Computed values

Crystal & Space group & Case & Method & Result \\
\hline
HfO$_{4}$Ti & C2/m & -1.5% uniaxial strain along [010] & SevenNet-0 (machine-learned potential) & ΔE vs. the undeformed cell 2.006 meV/atom; longitudinal stress in uniaxial tension (+) or compression (−) -3.278 GPa \\
MoTe$_{2}$ & - & atomically thin sheet, +3% biaxial strain in its plane & PW91 & ΔE vs. the undeformed cell 19.43 meV/atom; avg. in-plane σ$_{2D}$ (tension > 0) 2.748 N/m \\
Al$_{4}$O$_{8}$Sn & C2/m & +1.5% biaxial strain in the (001) plane, other dimensions held & SevenNet-0 (machine-learned potential) & ΔE vs. the undeformed cell 5.760 meV/atom; avg. in-plane stress (+ = tension) 5.513 GPa \\
BeGa$_{2}$O$_{4}$ & P2$_{1}$/m & +2.4% biaxial strain in the (001) plane & DFT (r2SCAN) & ΔE vs. the undeformed cell 9.032 meV/atom; avg. in-plane stress (+ = tension) 5.301 GPa \\